Relaxed structures from a DFT study of Ni at the Σ17 (410)[001] symmetric tilt grain boundary in fcc Cu

They can include metastable forms and reference structures, such as a clean host or a free molecule. Learned potentials proposed many of the starting structures, and made any amorphous part.

A periodic cell (Cu161Ni), relaxed in r2SCAN with the first 27 atoms held:
162
Lattice="5.3635 -7.3714 0 5.3635 7.3714 0 0 0 23.923" pbc="T T T"
Cu 3.576 -4.219 0
Cu 7.151 -4.219 0
Cu 1.788 -2.368 0
Cu 5.363 -2.368 0
Cu 8.939 -2.368 0
Cu 3.576 -0.563 0
Cu 7.151 -0.563 0
Cu 5.363 3.152 0
Cu 5.363 6.808 0
Cu 5.363 -5.794 1.153
Cu 3.576 1.577 1.153
Cu 7.151 1.577 1.153
Cu 1.788 -0.205 1.53
Cu 5.363 -0.205 1.53
Cu 8.939 -0.205 1.53
Cu 3.576 -2.046 1.851
Cu 7.151 -2.046 1.851
Cu 5.363 5.325 1.851
Cu 3.576 -2.046 22.072
Cu 7.151 -2.046 22.072
Cu 5.363 5.325 22.072
Cu 1.788 -0.205 22.393
Cu 5.363 -0.205 22.393
Cu 8.939 -0.205 22.393
Cu 5.363 -5.794 22.77
Cu 3.576 1.577 22.77
Cu 7.151 1.577 22.77
Cu 5.363 -3.661 2.196
Cu 3.576 3.71 2.196
Cu 7.152 3.71 2.196
Cu 1.788 2.006 2.737
Cu 5.364 2.006 2.737
Cu 8.939 2.006 2.737
Cu 5.364 -7.178 3.206
Cu 3.577 0.193 3.206
Cu 7.152 0.194 3.205
Cu 1.789 -1.55 3.613
Cu 5.366 -1.55 3.613
Cu 8.942 -1.55 3.613
Cu 3.577 -3.249 4.026
Cu 7.153 -3.249 4.026
Cu 5.365 4.122 4.026
Cu 5.365 -4.965 4.439
Cu 3.578 2.405 4.439
Cu 7.154 2.405 4.44
Cu 1.79 0.654 4.897
Cu 5.368 0.652 4.896
Cu 8.941 0.653 4.896
Cu 3.581 -1.095 5.355
Cu 7.156 -1.095 5.351
Cu 5.366 6.276 5.355
Cu 5.369 -2.82 5.779
Cu 3.58 4.55 5.78
Cu 7.156 4.551 5.779
Cu 3.581 -4.544 6.186
Cu 7.156 -4.54 6.188
Cu 5.37 2.827 6.186
Cu 5.369 -6.271 6.61
Cu 3.581 1.101 6.61
Cu 7.158 1.094 6.616
Cu 1.795 -0.648 7.068
Cu 5.377 -0.645 7.07
Cu 8.94 -0.646 7.072
Cu 3.585 -2.4 7.525
Cu 7.159 -2.388 7.528
Cu 5.37 4.971 7.526
Cu 5.372 -4.118 7.938
Cu 3.584 3.253 7.938
Cu 7.16 3.255 7.934
Cu 5.38 1.544 8.344
Cu 8.939 1.544 8.346
Cu 1.796 1.553 8.351
Cu 3.583 -0.19 8.755
Ni 7.161 -0.191 8.752
Cu 5.373 7.182 8.756
Cu 1.798 -2.006 9.229
Cu 5.382 -1.993 9.213
Cu 8.938 -1.994 9.217
Cu 3.586 -3.711 9.761
Cu 7.16 -3.707 9.77
Cu 5.372 3.661 9.76
Cu 5.372 -5.327 10.106
Cu 3.585 2.045 10.105
Cu 7.161 2.034 10.094
Cu 1.798 0.199 10.433
Cu 5.382 0.208 10.414
Cu 8.94 0.204 10.417
Cu 3.6 -1.578 10.802
Cu 7.159 -1.565 10.796
Cu 5.363 5.792 10.802
Cu 7.161 4.216 11.933
Cu 5.366 -6.814 11.953
Cu 5.378 -3.157 11.964
Cu 3.594 0.559 11.952
Cu 7.16 0.565 11.957
Cu 1.796 2.361 11.956
Cu 5.374 2.369 11.955
Cu 8.947 2.368 11.956
Cu 3.578 4.216 11.957
Cu 3.581 -1.582 13.108
Cu 7.162 -1.582 13.105
Cu 5.376 5.788 13.108
Cu 1.797 0.204 13.481
Cu 5.373 0.203 13.488
Cu 8.946 0.203 13.487
Cu 5.371 -5.331 13.807
Cu 3.585 2.04 13.806
Cu 7.16 2.044 13.809
Cu 7.16 -3.714 14.15
Cu 3.585 -3.714 14.154
Cu 5.371 3.657 14.154
Cu 1.796 -2.007 14.694
Cu 5.371 -2.009 14.689
Cu 8.948 -2.009 14.69
Cu 3.583 -0.195 15.161
Cu 7.159 -0.196 15.16
Cu 5.372 7.176 15.16
Cu 1.795 1.548 15.569
Cu 5.37 1.548 15.572
Cu 8.947 1.548 15.572
Cu 5.372 -4.124 15.98
Cu 3.582 3.248 15.98
Cu 7.159 3.248 15.981
Cu 3.583 -2.406 16.394
Cu 7.158 -2.406 16.393
Cu 5.37 4.966 16.395
Cu 1.793 -0.652 16.853
Cu 5.369 -0.653 16.852
Cu 8.945 -0.653 16.852
Cu 5.369 -6.276 17.31
Cu 3.58 1.095 17.311
Cu 7.157 1.095 17.31
Cu 3.581 -4.548 17.736
Cu 7.156 -4.549 17.736
Cu 5.368 2.823 17.736
Cu 5.368 -2.827 18.142
Cu 3.579 4.544 18.142
Cu 7.155 4.545 18.142
Cu 3.579 -1.099 18.567
Cu 7.155 -1.099 18.568
Cu 5.367 6.273 18.568
Cu 1.791 0.648 19.026
Cu 5.367 0.648 19.024
Cu 8.943 0.649 19.024
Cu 5.366 -4.969 19.484
Cu 3.577 2.402 19.484
Cu 7.153 2.402 19.483
Cu 3.577 -3.251 19.897
Cu 7.153 -3.251 19.897
Cu 5.365 4.12 19.897
Cu 1.789 -1.552 20.308
Cu 5.365 -1.551 20.308
Cu 8.94 -1.551 20.308
Cu 5.365 -7.18 20.717
Cu 3.577 0.191 20.718
Cu 7.153 0.192 20.717
Cu 1.788 2.005 21.186
Cu 5.364 2.005 21.185
Cu 8.94 2.005 21.186
Cu 5.364 -3.661 21.726
Cu 3.576 3.71 21.726
Cu 7.152 3.71 21.726

A periodic cell (Cu161Ni), relaxed in r2SCAN with the first 27 atoms held:
162
Lattice="5.3635 -7.3714 0 5.3635 7.3714 0 0 0 23.923" pbc="T T T"
Cu 3.576 -4.219 0
Cu 7.151 -4.219 0
Cu 1.788 -2.368 0
Cu 5.363 -2.368 0
Cu 8.939 -2.368 0
Cu 3.576 -0.563 0
Cu 7.151 -0.563 0
Cu 5.363 3.152 0
Cu 5.363 6.808 0
Cu 5.363 -5.794 1.153
Cu 3.576 1.577 1.153
Cu 7.151 1.577 1.153
Cu 1.788 -0.205 1.53
Cu 5.363 -0.205 1.53
Cu 8.939 -0.205 1.53
Cu 3.576 -2.046 1.851
Cu 7.151 -2.046 1.851
Cu 5.363 5.325 1.851
Cu 3.576 -2.046 22.072
Cu 7.151 -2.046 22.072
Cu 5.363 5.325 22.072
Cu 1.788 -0.205 22.393
Cu 5.363 -0.205 22.393
Cu 8.939 -0.205 22.393
Cu 5.363 -5.794 22.77
Cu 3.576 1.577 22.77
Cu 7.151 1.577 22.77
Cu 5.364 -3.661 2.196
Cu 3.576 3.71 2.196
Cu 7.151 3.71 2.196
Cu 1.789 2.006 2.736
Cu 5.364 2.006 2.738
Cu 8.939 2.006 2.736
Cu 5.365 -7.178 3.205
Cu 3.577 0.193 3.206
Cu 7.153 0.193 3.206
Cu 1.79 -1.55 3.613
Cu 5.366 -1.549 3.614
Cu 8.941 -1.55 3.613
Cu 3.577 -3.249 4.026
Cu 7.153 -3.249 4.026
Cu 5.365 4.122 4.027
Cu 5.366 -4.964 4.438
Cu 3.578 2.406 4.439
Cu 7.154 2.406 4.439
Cu 1.791 0.653 4.896
Cu 5.366 0.653 4.897
Cu 8.943 0.653 4.896
Cu 3.58 -1.095 5.356
Cu 7.156 -1.095 5.356
Cu 5.368 6.277 5.354
Cu 5.369 -2.821 5.781
Cu 7.157 4.549 5.78
Cu 3.58 4.55 5.78
Cu 3.584 -4.543 6.186
Cu 7.155 -4.543 6.187
Cu 5.368 2.829 6.187
Cu 5.37 -6.269 6.609
Cu 3.579 1.103 6.611
Cu 7.16 1.103 6.611
Cu 1.793 -0.646 7.069
Cu 5.371 -0.645 7.07
Cu 8.948 -0.646 7.069
Cu 3.585 -2.401 7.529
Cu 7.158 -2.4 7.529
Cu 5.371 4.974 7.527
Cu 5.373 -4.119 7.946
Cu 3.581 3.254 7.938
Cu 7.162 3.254 7.938
Cu 5.371 1.556 8.35
Cu 1.788 1.557 8.355
Cu 8.956 1.558 8.354
Cu 3.582 -0.185 8.757
Cu 7.163 -0.185 8.756
Cu 5.373 7.194 8.765
Cu 1.796 -2.007 9.224
Cu 5.373 -1.999 9.229
Cu 8.951 -2.007 9.225
Cu 3.603 -3.716 9.769
Cu 7.144 -3.716 9.771
Cu 5.373 3.662 9.765
Ni 5.373 -5.334 10.105
Cu 3.582 2.052 10.11
Cu 7.163 2.051 10.109
Cu 1.792 0.215 10.427
Cu 5.373 0.207 10.429
Cu 8.954 0.215 10.425
Cu 3.574 -1.573 10.801
Cu 7.173 -1.572 10.802
Cu 5.375 5.79 10.809
Cu 5.373 -3.173 11.862
Cu 1.784 2.36 11.948
Cu 8.961 2.361 11.947
Cu 5.372 -6.807 11.951
Cu 3.584 0.56 11.955
Cu 7.164 0.561 11.955
Cu 5.372 2.368 11.957
Cu 3.58 4.215 11.972
Cu 7.165 4.214 11.975
Cu 3.604 -1.584 13.106
Cu 7.143 -1.584 13.106
Cu 5.372 5.792 13.113
Cu 1.796 0.2 13.481
Cu 5.373 0.209 13.485
Cu 8.948 0.201 13.482
Cu 5.372 -5.333 13.808
Cu 3.58 2.047 13.803
Cu 7.163 2.048 13.802
Cu 3.589 -3.714 14.152
Cu 7.155 -3.715 14.153
Cu 5.371 3.659 14.155
Cu 1.803 -2.009 14.685
Cu 5.372 -2.005 14.703
Cu 8.94 -2.009 14.686
Cu 3.583 -0.192 15.158
Cu 7.159 -0.192 15.158
Cu 5.371 7.176 15.159
Cu 1.795 1.547 15.569
Cu 5.371 1.55 15.57
Cu 8.947 1.548 15.569
Cu 5.371 -4.124 15.981
Cu 3.582 3.249 15.98
Cu 7.159 3.249 15.98
Cu 3.582 -2.405 16.395
Cu 7.159 -2.405 16.395
Cu 5.37 4.968 16.39
Cu 1.794 -0.653 16.851
Cu 8.945 -0.653 16.851
Cu 5.369 -0.649 16.854
Cu 5.369 -6.277 17.31
Cu 3.58 1.097 17.309
Cu 7.157 1.097 17.309
Cu 3.581 -4.548 17.735
Cu 7.156 -4.548 17.735
Cu 5.369 2.824 17.735
Cu 5.367 -2.826 18.142
Cu 3.58 4.545 18.142
Cu 7.154 4.545 18.142
Cu 3.579 -1.098 18.567
Cu 7.155 -1.097 18.567
Cu 5.367 6.273 18.567
Cu 1.791 0.649 19.024
Cu 8.942 0.649 19.025
Cu 5.367 0.65 19.025
Cu 5.365 -4.97 19.483
Cu 3.578 2.402 19.484
Cu 7.153 2.402 19.484
Cu 3.577 -3.251 19.896
Cu 7.153 -3.251 19.897
Cu 5.365 4.12 19.897
Cu 1.789 -1.551 20.307
Cu 5.365 -1.551 20.308
Cu 8.941 -1.551 20.307
Cu 5.365 -7.18 20.717
Cu 3.577 0.191 20.717
Cu 7.152 0.191 20.717
Cu 1.789 2.005 21.186
Cu 5.364 2.005 21.185
Cu 8.94 2.005 21.186
Cu 5.364 -3.661 21.726
Cu 3.576 3.71 21.726
Cu 7.152 3.71 21.726

A periodic cell (Cu161Ni), relaxed in r2SCAN with the first 27 atoms held:
162
Lattice="5.3635 -7.3714 0 5.3635 7.3714 0 0 0 23.923" pbc="T T T"
Cu 3.576 -4.219 0
Cu 7.151 -4.219 0
Cu 1.788 -2.368 0
Cu 5.363 -2.368 0
Cu 8.939 -2.368 0
Cu 3.576 -0.563 0
Cu 7.151 -0.563 0
Cu 5.363 3.152 0
Cu 5.363 6.808 0
Cu 5.363 -5.794 1.153
Cu 3.576 1.577 1.153
Cu 7.151 1.577 1.153
Cu 1.788 -0.205 1.53
Cu 5.363 -0.205 1.53
Cu 8.939 -0.205 1.53
Cu 3.576 -2.046 1.851
Cu 7.151 -2.046 1.851
Cu 5.363 5.325 1.851
Cu 3.576 -2.046 22.072
Cu 7.151 -2.046 22.072
Cu 5.363 5.325 22.072
Cu 1.788 -0.205 22.393
Cu 5.363 -0.205 22.393
Cu 8.939 -0.205 22.393
Cu 5.363 -5.794 22.77
Cu 3.576 1.577 22.77
Cu 7.151 1.577 22.77
Cu 5.364 -3.661 2.196
Cu 3.575 3.71 2.196
Cu 7.151 3.71 2.197
Cu 1.788 2.006 2.737
Cu 5.364 2.006 2.737
Cu 8.939 2.006 2.737
Cu 5.364 -7.178 3.206
Cu 3.577 0.193 3.205
Cu 7.152 0.193 3.206
Cu 5.366 -1.55 3.613
Cu 8.941 -1.55 3.614
Cu 1.79 -1.549 3.613
Cu 7.153 -3.25 4.027
Cu 3.578 -3.25 4.026
Cu 5.364 4.122 4.026
Cu 5.365 -4.965 4.439
Cu 3.578 2.406 4.439
Cu 7.154 2.406 4.439
Cu 1.791 0.654 4.895
Cu 5.367 0.653 4.897
Cu 8.942 0.653 4.897
Cu 3.581 -1.095 5.353
Cu 7.155 -1.097 5.355
Cu 5.366 6.276 5.354
Cu 5.369 -2.822 5.781
Cu 3.579 4.55 5.781
Cu 7.156 4.55 5.779
Cu 3.582 -4.544 6.187
Cu 7.156 -4.544 6.191
Cu 5.368 2.829 6.186
Cu 5.37 -6.27 6.611
Cu 3.581 1.102 6.611
Cu 7.157 1.102 6.611
Cu 1.795 -0.645 7.063
Cu 5.371 -0.647 7.071
Cu 8.945 -0.647 7.071
Cu 3.585 -2.4 7.525
Cu 7.159 -2.399 7.534
Cu 5.37 4.972 7.526
Cu 5.373 -4.117 7.941
Cu 3.583 3.255 7.94
Cu 7.159 3.258 7.941
Cu 1.796 1.547 8.359
Cu 5.371 1.555 8.351
Cu 8.946 1.555 8.351
Cu 3.581 -0.186 8.758
Cu 7.16 -0.187 8.759
Cu 5.375 7.185 8.758
Cu 1.798 -1.986 9.214
Cu 5.364 -2.003 9.235
Cu 8.957 -2.004 9.237
Cu 3.585 -3.707 9.771
Cu 7.159 -3.707 9.77
Cu 5.374 3.664 9.771
Cu 5.378 -5.334 10.104
Cu 3.579 2.039 10.106
Cu 7.161 2.047 10.111
Ni 1.798 0.219 10.42
Cu 5.37 0.205 10.432
Cu 8.952 0.203 10.433
Cu 3.553 -1.566 10.805
Cu 7.16 -1.571 10.804
Cu 5.408 5.806 10.805
Cu 5.373 -3.149 11.931
Cu 3.583 4.222 11.925
Cu 5.386 -6.814 11.951
Cu 3.574 0.557 11.952
Cu 7.161 0.563 11.958
Cu 1.797 2.352 11.951
Cu 5.367 2.364 11.959
Cu 8.954 2.363 11.958
Cu 7.161 4.211 11.982
Cu 3.593 -1.585 13.109
Cu 7.162 -1.582 13.108
Cu 5.363 5.787 13.108
Cu 1.797 0.191 13.483
Cu 5.37 0.205 13.482
Cu 8.951 0.206 13.482
Cu 5.376 -5.333 13.807
Cu 3.581 2.038 13.806
Cu 7.16 2.047 13.807
Cu 7.16 -3.715 14.148
Cu 3.59 -3.715 14.153
Cu 5.367 3.657 14.154
Cu 1.796 -2.014 14.688
Cu 5.375 -2.007 14.694
Cu 8.945 -2.006 14.695
Cu 3.583 -0.197 15.16
Cu 7.159 -0.193 15.158
Cu 5.371 7.174 15.16
Cu 1.796 1.544 15.569
Cu 5.37 1.547 15.571
Cu 8.948 1.547 15.57
Cu 5.373 -4.125 15.98
Cu 3.581 3.246 15.98
Cu 7.159 3.246 15.982
Cu 3.583 -2.407 16.393
Cu 7.158 -2.405 16.394
Cu 5.37 4.965 16.393
Cu 1.794 -0.655 16.851
Cu 5.369 -0.652 16.854
Cu 8.945 -0.652 16.855
Cu 5.369 -6.278 17.31
Cu 3.581 1.094 17.311
Cu 7.157 1.094 17.31
Cu 3.582 -4.549 17.735
Cu 7.157 -4.55 17.735
Cu 5.368 2.823 17.735
Cu 5.368 -2.827 18.142
Cu 3.579 4.544 18.142
Cu 7.155 4.544 18.142
Cu 3.579 -1.1 18.567
Cu 7.155 -1.098 18.568
Cu 5.368 6.272 18.567
Cu 1.791 0.648 19.024
Cu 5.367 0.649 19.026
Cu 8.942 0.649 19.026
Cu 5.366 -4.97 19.483
Cu 3.578 2.401 19.484
Cu 7.153 2.401 19.483
Cu 3.577 -3.252 19.897
Cu 7.153 -3.252 19.897
Cu 5.365 4.12 19.897
Cu 1.789 -1.552 20.308
Cu 5.365 -1.552 20.307
Cu 8.941 -1.552 20.307
Cu 5.365 -7.181 20.717
Cu 3.577 0.191 20.717
Cu 7.153 0.191 20.718
Cu 1.789 2.005 21.186
Cu 5.364 2.005 21.186
Cu 8.94 2.005 21.186
Cu 5.364 -3.662 21.725
Cu 3.576 3.71 21.726
Cu 7.152 3.71 21.725

A periodic cell (Cu161Ni), relaxed in r2SCAN with the first 27 atoms held:
162
Lattice="5.3635 -7.3714 0 5.3635 7.3714 0 0 0 23.923" pbc="T T T"
Cu 3.576 -4.219 0
Cu 7.151 -4.219 0
Cu 1.788 -2.368 0
Cu 5.363 -2.368 0
Cu 8.939 -2.368 0
Cu 3.576 -0.563 0
Cu 7.151 -0.563 0
Cu 5.363 3.152 0
Cu 5.363 6.808 0
Cu 5.363 -5.794 1.153
Cu 3.576 1.577 1.153
Cu 7.151 1.577 1.153
Cu 1.788 -0.205 1.53
Cu 5.363 -0.205 1.53
Cu 8.939 -0.205 1.53
Cu 3.576 -2.046 1.851
Cu 7.151 -2.046 1.851
Cu 5.363 5.325 1.851
Cu 3.576 -2.046 22.072
Cu 7.151 -2.046 22.072
Cu 5.363 5.325 22.072
Cu 1.788 -0.205 22.393
Cu 5.363 -0.205 22.393
Cu 8.939 -0.205 22.393
Cu 5.363 -5.794 22.77
Cu 3.576 1.577 22.77
Cu 7.151 1.577 22.77
Cu 5.364 -3.661 2.196
Cu 3.576 3.71 2.197
Cu 7.151 3.71 2.196
Cu 1.788 2.005 2.736
Cu 5.364 2.005 2.738
Cu 8.939 2.006 2.736
Cu 5.365 -7.178 3.206
Cu 3.577 0.193 3.206
Cu 7.152 0.193 3.206
Cu 1.79 -1.55 3.613
Cu 5.366 -1.55 3.613
Cu 8.941 -1.549 3.613
Cu 3.577 -3.25 4.026
Cu 7.153 -3.25 4.026
Cu 5.364 4.122 4.026
Cu 5.366 -4.966 4.438
Cu 3.577 2.406 4.439
Cu 7.154 2.406 4.439
Cu 1.791 0.653 4.897
Cu 5.366 0.651 4.9
Cu 8.941 0.653 4.896
Cu 3.581 -1.097 5.354
Cu 7.154 -1.096 5.355
Cu 5.367 6.276 5.354
Cu 5.368 -2.822 5.777
Cu 3.578 4.551 5.78
Cu 7.157 4.551 5.78
Cu 3.582 -4.542 6.186
Cu 7.155 -4.543 6.186
Cu 5.369 2.828 6.185
Cu 5.369 -6.268 6.611
Cu 3.582 1.101 6.61
Cu 7.156 1.101 6.61
Cu 5.371 -0.655 7.079
Cu 1.795 -0.648 7.068
Cu 8.945 -0.649 7.068
Cu 3.589 -2.398 7.53
Cu 7.152 -2.4 7.531
Cu 5.371 4.97 7.526
Cu 5.371 -4.108 7.942
Cu 3.581 3.255 7.936
Cu 7.162 3.255 7.936
Cu 1.795 1.553 8.348
Cu 5.37 1.557 8.348
Cu 8.947 1.553 8.348
Cu 3.59 -0.194 8.752
Cu 7.155 -0.194 8.753
Cu 5.372 7.181 8.756
Cu 1.798 -2.005 9.226
Ni 5.373 -1.998 9.22
Cu 8.946 -2.004 9.225
Cu 3.599 -3.699 9.758
Cu 7.145 -3.699 9.759
Cu 5.372 3.664 9.763
Cu 5.372 -5.328 10.106
Cu 3.579 2.054 10.107
Cu 7.164 2.054 10.107
Cu 1.8 0.205 10.428
Cu 5.373 0.198 10.418
Cu 8.946 0.205 10.428
Cu 3.598 -1.568 10.794
Cu 7.15 -1.569 10.796
Cu 5.373 5.796 10.805
Cu 5.373 -3.147 11.854
Cu 5.373 -6.81 11.955
Cu 3.59 0.564 11.954
Cu 7.156 0.563 11.954
Cu 1.796 2.371 11.957
Cu 5.373 2.37 11.954
Cu 8.949 2.371 11.957
Cu 3.583 4.224 11.958
Cu 7.162 4.225 11.954
Cu 3.596 -1.586 13.102
Cu 7.151 -1.585 13.103
Cu 5.373 5.789 13.109
Cu 1.8 0.201 13.479
Cu 5.372 0.208 13.489
Cu 8.944 0.201 13.48
Cu 5.372 -5.328 13.805
Cu 3.583 2.047 13.806
Cu 7.162 2.047 13.806
Cu 3.587 -3.713 14.156
Cu 7.157 -3.713 14.156
Cu 5.372 3.659 14.155
Cu 1.801 -2.009 14.688
Cu 5.372 -2.006 14.698
Cu 8.944 -2.009 14.688
Cu 3.583 -0.195 15.158
Cu 7.159 -0.195 15.158
Cu 5.371 7.177 15.155
Cu 1.795 1.546 15.569
Cu 5.371 1.55 15.572
Cu 8.947 1.546 15.569
Cu 5.371 -4.124 15.981
Cu 3.583 3.248 15.982
Cu 7.16 3.249 15.982
Cu 3.582 -2.405 16.396
Cu 7.159 -2.405 16.396
Cu 5.371 4.968 16.391
Cu 1.794 -0.653 16.851
Cu 5.369 -0.651 16.854
Cu 8.945 -0.653 16.851
Cu 5.369 -6.278 17.308
Cu 3.581 1.095 17.309
Cu 7.157 1.095 17.309
Cu 3.581 -4.549 17.735
Cu 7.156 -4.549 17.735
Cu 5.369 2.825 17.735
Cu 5.367 -2.827 18.143
Cu 3.58 4.545 18.143
Cu 7.155 4.545 18.143
Cu 3.579 -1.098 18.568
Cu 7.156 -1.098 18.568
Cu 5.367 6.273 18.567
Cu 1.791 0.648 19.024
Cu 5.367 0.65 19.025
Cu 8.943 0.649 19.024
Cu 5.366 -4.97 19.483
Cu 3.578 2.402 19.483
Cu 7.154 2.402 19.483
Cu 3.577 -3.251 19.897
Cu 7.153 -3.251 19.897
Cu 5.365 4.121 19.897
Cu 1.789 -1.551 20.308
Cu 5.365 -1.551 20.307
Cu 8.941 -1.551 20.308
Cu 5.365 -7.18 20.717
Cu 3.577 0.191 20.718
Cu 7.153 0.191 20.718
Cu 1.789 2.005 21.185
Cu 5.364 2.006 21.186
Cu 8.94 2.005 21.186
Cu 5.364 -3.662 21.725
Cu 3.576 3.71 21.726
Cu 7.152 3.71 21.726

A periodic cell (Cu161Ni), relaxed in r2SCAN with the first 27 atoms held:
162
Lattice="5.3635 -7.3714 0 5.3635 7.3714 0 0 0 23.923" pbc="T T T"
Cu 3.576 -4.219 0
Cu 7.151 -4.219 0
Cu 1.788 -2.368 0
Cu 5.363 -2.368 0
Cu 8.939 -2.368 0
Cu 3.576 -0.563 0
Cu 7.151 -0.563 0
Cu 5.363 3.152 0
Cu 5.363 6.808 0
Cu 5.363 -5.794 1.153
Cu 3.576 1.577 1.153
Cu 7.151 1.577 1.153
Cu 1.788 -0.205 1.53
Cu 5.363 -0.205 1.53
Cu 8.939 -0.205 1.53
Cu 3.576 -2.046 1.851
Cu 7.151 -2.046 1.851
Cu 5.363 5.325 1.851
Cu 3.576 -2.046 22.072
Cu 7.151 -2.046 22.072
Cu 5.363 5.325 22.072
Cu 1.788 -0.205 22.393
Cu 5.363 -0.205 22.393
Cu 8.939 -0.205 22.393
Cu 5.363 -5.794 22.77
Cu 3.576 1.577 22.77
Cu 7.151 1.577 22.77
Cu 5.364 -3.661 2.196
Cu 3.576 3.71 2.196
Cu 7.151 3.71 2.197
Cu 1.788 2.006 2.736
Cu 5.364 2.006 2.738
Cu 8.94 2.006 2.738
Cu 5.364 -7.179 3.205
Cu 3.577 0.193 3.205
Cu 7.152 0.193 3.205
Cu 1.79 -1.55 3.614
Cu 5.366 -1.55 3.614
Cu 8.941 -1.55 3.614
Cu 3.577 -3.25 4.027
Cu 7.153 -3.249 4.026
Cu 5.364 4.122 4.027
Cu 5.366 -4.965 4.438
Cu 3.578 2.406 4.438
Cu 7.153 2.406 4.441
Cu 1.791 0.653 4.895
Cu 5.366 0.653 4.896
Cu 8.942 0.654 4.896
Cu 3.581 -1.096 5.355
Cu 7.156 -1.096 5.357
Cu 5.366 6.276 5.354
Cu 5.371 -2.823 5.781
Cu 3.578 4.549 5.781
Cu 7.155 4.55 5.78
Cu 3.585 -4.542 6.189
Cu 7.157 -4.543 6.185
Cu 5.365 2.829 6.189
Cu 5.37 -6.268 6.609
Cu 3.581 1.103 6.609
Cu 7.157 1.103 6.61
Cu 1.794 -0.646 7.066
Cu 5.372 -0.648 7.071
Cu 8.945 -0.648 7.071
Cu 3.586 -2.401 7.526
Cu 7.16 -2.404 7.537
Cu 5.367 4.969 7.527
Cu 5.384 -4.114 7.948
Cu 3.572 3.256 7.949
Cu 7.16 3.254 7.938
Cu 5.367 1.557 8.349
Cu 8.95 1.557 8.35
Cu 1.795 1.561 8.352
Cu 3.584 -0.186 8.754
Cu 7.16 -0.184 8.754
Cu 5.372 7.185 8.754
Cu 1.797 -2.003 9.217
Cu 5.375 -2.011 9.233
Cu 8.946 -2.011 9.234
Cu 3.583 -3.709 9.767
Ni 7.16 -3.704 9.76
Cu 5.375 3.663 9.768
Cu 5.384 -5.312 10.112
Cu 7.16 2.047 10.108
Cu 3.572 2.06 10.113
Cu 1.798 0.208 10.425
Cu 5.371 0.209 10.427
Cu 8.95 0.209 10.427
Cu 3.576 -1.569 10.801
Cu 7.161 -1.575 10.795
Cu 5.383 5.802 10.802
Cu 5.384 -3.155 11.847
Cu 1.796 2.376 11.947
Cu 3.572 4.216 11.854
Cu 5.374 -6.807 11.956
Cu 3.583 0.564 11.957
Cu 7.161 0.56 11.956
Cu 5.37 2.369 11.96
Cu 8.95 2.369 11.96
Cu 7.159 4.218 11.965
Cu 3.598 -1.588 13.104
Cu 7.159 -1.591 13.101
Cu 5.359 5.784 13.105
Cu 1.796 0.198 13.483
Cu 5.373 0.203 13.484
Cu 8.947 0.203 13.484
Cu 5.375 -5.33 13.81
Cu 3.58 2.042 13.809
Cu 7.16 2.046 13.807
Cu 3.587 -3.715 14.155
Cu 7.159 -3.716 14.159
Cu 5.368 3.657 14.155
Cu 1.796 -2.011 14.683
Cu 5.376 -2.007 14.696
Cu 8.942 -2.008 14.696
Cu 3.584 -0.198 15.157
Cu 7.159 -0.197 15.156
Cu 5.37 7.173 15.158
Cu 1.795 1.545 15.57
Cu 5.371 1.547 15.57
Cu 8.947 1.547 15.57
Cu 5.371 -4.124 15.982
Cu 3.583 3.247 15.982
Cu 7.158 3.248 15.981
Cu 3.582 -2.406 16.392
Cu 7.158 -2.406 16.398
Cu 5.371 4.966 16.392
Cu 1.794 -0.654 16.849
Cu 5.369 -0.652 16.853
Cu 8.944 -0.652 16.854
Cu 5.369 -6.278 17.309
Cu 3.58 1.093 17.309
Cu 7.156 1.094 17.309
Cu 3.58 -4.548 17.735
Cu 7.156 -4.55 17.736
Cu 5.369 2.823 17.735
Cu 5.366 -2.827 18.143
Cu 3.58 4.544 18.143
Cu 7.155 4.545 18.142
Cu 3.579 -1.1 18.567
Cu 7.155 -1.099 18.568
Cu 5.368 6.272 18.567
Cu 1.791 0.647 19.024
Cu 5.366 0.649 19.025
Cu 8.942 0.649 19.025
Cu 5.365 -4.97 19.483
Cu 3.578 2.401 19.483
Cu 7.153 2.402 19.483
Cu 3.576 -3.252 19.897
Cu 7.153 -3.252 19.897
Cu 5.365 4.12 19.897
Cu 1.789 -1.552 20.309
Cu 5.364 -1.552 20.308
Cu 8.941 -1.552 20.308
Cu 5.365 -7.18 20.717
Cu 3.577 0.191 20.717
Cu 7.153 0.191 20.717
Cu 1.788 2.004 21.185
Cu 5.364 2.004 21.186
Cu 8.94 2.005 21.186
Cu 5.364 -3.662 21.725
Cu 3.576 3.71 21.725
Cu 7.152 3.71 21.726
